When Cu diffusion via vacancies in trigonal tantalum heminitride [No. 162] (on the Ta sublattice, in a pair with one Ta vacancy) is calculated with RPBE on r²SCAN geometries (remark: not checked against measurements; activation energies built on it missed their lab check), the migration barrier within the (001) plane is 3.16 eV, the upper-bound activation energy for migration in three dimensions is 3.31 eV and the energy of the highest solute–vacancy exchange transition state above the lowest-energy solute–vacancy pair is 2.99 eV.
When surface decomposition of MoO(OH)Br₂* to MoO₂Br₂* + H* on the Si termination of tetragonal-phase MoSi₂(112) is calculated with harmonic transition-state theory on r²SCAN+rVV10//rev-vdW-DF2 (remark: the same calculation in rev-vdW-DF2 missed its lab check on barriers; the surface itself rearranges; the saddle is mainly another motion than the bond's breaking; further bonds break past the saddle), the base-10 logarithm of the forward reaction rate constant in s⁻¹ at 200 °C is 1.3, the base-10 logarithm of the forward reaction rate constant in s⁻¹ at 300 °C is 3.3, the base-10 logarithm of the forward reaction rate constant in s⁻¹ at 400 °C is 4.8 and the log10 of the backward rate constant in site⁻¹ s⁻¹ at 300 °C and unit coverages is 2.2.